Calculated properties

In2ScY (space group Cmmm) was studied in DFT (r2SCAN), where its nearest neighbours (Sc–In) equals 3.22 Å and its nearest neighbours (Y–In) equals 3.22 Å. Within DFT (r2SCAN), Ir2Fe (space group P-3m1) is found to have a states at the Fermi level per eV per atom of its element (Fe 3d) of 0.98 and a states at the Fermi level per eV per atom of its element (Ir 5d) of 1.06. Within DFT (r2SCAN), LiAgF4 (space group C2/m) is found to have a mean electron effective mass of 1.20 m_e. Al2SrH8 (space group C2/m) was studied in DFT (r2SCAN), where its electron density of states mass equals 0.61 m_e, its effective density of conduction states at 300 K equals 1.2e+19 per cm³, its distance to the next conduction band equals 1.35 eV, its hole mass equals 1.1 m_e, its hole density of states mass equals 3.5 m_e and its effective density of valence states at 300 K equals 1.6e+20 per cm³. Within DFT (r2SCAN), GaCuY (space group P-6m2) is found to have a resistivity times mean free path along worst axis of 22.0 ×10⁻¹⁶ Ω m². Sr(ClO4)2·4H2O (space group P-1) was studied in hybrid DFT (HSE06), where its theoretical least direct gap equals 7.79 eV and its theoretical band gap with spin-orbit coupling equals 7.78 eV. Within r²SCAN+rVV10, RhCrCs2S4 (space group C2/c) is found to have a distance to the next valence band of its spin of 0.00 eV. PdNb2Te6 (space group C2/m) was studied in r²SCAN+rVV10, where its elastic constant (C46) equals -6.5 GPa. RhW2Ti2 (space group I4/mmm) was studied in DFT (r2SCAN), where its interband ε2 (3 eV) equals 19 and its interband ε2 (5 eV) equals 15. Within DFT (r2SCAN), Ba2Mg4GaSi3 (space group P-4m2) is found to have a plasma frequency of 3.31 eV, a rms Fermi velocity of 4.92 ×10⁵ m/s, a resistivity times mean free path of 26.4 ×10⁻¹⁶ Ω m², a lowest plasma frequency of 1.08 eV, a highest plasma frequency of 3.98 eV and a resistivity times mean free path along best axis of 19.0 ×10⁻¹⁶ Ω m². Fe9LaGe4 (space group I4/mcm) was studied in DFT (r2SCAN), where its electrons per atom (filled shells, La 5d) equals 2.4, its band centre from the Fermi level (filled shells, La 5d) equals -2.43 eV, its electrons per atom (filled shells, La 4f) equals 0.2, its band centre from the Fermi level (filled shells, La 4f) equals -1.61 eV, its electrons per atom (filled shells, Fe 3d) equals 6.7 and its band centre from the Fermi level (filled shells, Fe 3d) equals -2.70 eV. C22H30CdCl2N10O6S2 (space group P-1) was studied in r²SCAN+rVV10, where its electrons per atom (filled shells, Cd 4d) equals 10, its band centre from the valence band top (filled shells, Cd 4d) equals -6.77 eV, its electrons per atom (filled shells, C 2p) equals 2.7, its band centre from the valence band top (filled shells, C 2p) equals -5.23 eV, its electrons per atom (filled shells, O 2p) equals 4.5 and its band centre from the valence band top (filled shells, O 2p) equals -3.66 eV.